Computed values

Ca6ZrSe8 (space group Fm-3m); r2SCAN+rVV10; isochoric specific heat at 298 K 0.369 J/(g K)
AsGa$_{3}$Se$_{3}$ (space group Cm); r2SCAN+rVV10; isochoric specific heat at 298 K 0.314 J/(g K)
titanium fluoride (TiF$_{4}$) (space group Pnma); r2SCAN+rVV10; isochoric specific heat at 298 K 0.807 J/(g K)
Br$_{3}$H$_{3}$NSc (space group P$\bar{1}$); r2SCAN+rVV10; isochoric specific heat at 298 K 0.449 J/(g K)
silver niobium oxide (Ag$_{2}$Nb$_{4}$O$_{11}$) (space group Cc); r²SCAN; isochoric specific heat at 298 K 0.433 J/(g K)
AsCdCoHO$_{5}$ (space group Pnma); r2SCAN+U; isochoric specific heat at 298 K 0.479 J/(g K)
CFKO$_{3}$Zn (space group P$\bar{6}$c2); r²SCAN; isochoric specific heat at 298 K 0.680 J/(g K)
Nd4O4Se3 (space group Amm2); r²SCAN; isochoric specific heat at 298 K 0.275 J/(g K)
O$_{5}$PSnV (space group P$\bar{1}$); r2SCAN+U; isochoric specific heat at 298 K 0.498 J/(g K)
beryllium selenide (BeSe) (space group P4$_{2}$/mnm); r²SCAN; isochoric specific heat at 298 K 0.454 J/(g K)
CuS₇SiSm₃ (space group P6₃); r²SCAN; isochoric specific heat at 298 K 0.348 J/(g K)
MgO$_{7}$P$_{2}$Sr (space group P2$_{1}$/c); r²SCAN; isochoric specific heat at 298 K 0.628 J/(g K)
orthorhombic As$_{2}$Ni$_{3}$O$_{8}$; r2SCAN+U; isochoric specific heat at 298 K 0.519 J/(g K)
magnesium manganese fluoride (MgMnF$_{5}$) (space group P$\bar{1}$); r2SCAN+U; isochoric specific heat at 298 K 0.820 J/(g K)
yttrium manganese chromium oxide (Y$_{2}$MnCrO$_{6}$) (space group P2$_{1}$/c); r2SCAN+U; isochoric specific heat at 298 K 0.506 J/(g K)
calcium bismuth fluoride (CaBi$_{2}$F$_{12}$) (space group P$\bar{1}$); r2SCAN+rVV10; isochoric specific heat at 298 K 0.460 J/(g K)
Mn$_{3}$O$_{14}$P$_{4}$Sr (space group P2$_{1}$/c); r2SCAN+U; isochoric specific heat at 298 K 0.612 J/(g K)
C-type Nd$_{2}$O$_{3}$; r²SCAN; isochoric specific heat at 298 K 0.311 J/(g K)
La7GdO12 (space group I212121); r²SCAN; isochoric specific heat at 298 K 0.326 J/(g K)
cubic antiperovskite BiCa$_{3}$N; r²SCAN; isochoric specific heat at 298 K 0.332 J/(g K)
sodium phosphide (NaP$_{2}$) (space group C2/m); r²SCAN; isochoric specific heat at 298 K 0.776 J/(g K)
O$_{8}$P$_{2}$SrTi (space group C2/c); r²SCAN; isochoric specific heat at 298 K 0.606 J/(g K)
Ba4B2ON4 (space group Cmce); r²SCAN; isochoric specific heat at 298 K 0.336 J/(g K)
K4(CO3)2·3H2O (space group C2/c); r2SCAN+rVV10; isochoric specific heat at 298 K 0.925 J/(g K)